Formula	Space group	Case	Method	Remark	Result
zircon VLuO4	-	under biaxial strain of +1.5% in the (001) plane	GGA-PBEsol	-	energy relative to the unstrained cell 4.135 meV/atom; mean in-plane stress, positive in tension 3.713 GPa
CrCo2Ge	Fm-3m	-1.5% biaxial strain in the (110) plane	GGA-PBEsol	doubtful	energy relative to the unstrained cell 7.255 meV/atom
Lu2ScAlO6	C2/m	+3% uniaxial strain along [010]	MACE-MPA-0 (machine-learned potential)	-	energy relative to the unstrained cell 7.248 meV/atom; uniaxial stress, positive in tension 6.859 GPa
27H-SiC	-	[11-20] axis strained uniaxially by +0.5%	GGA-PBEsol	-	energy relative to the unstrained cell 0.371 meV/atom; uniaxial stress, positive in tension 2.292 GPa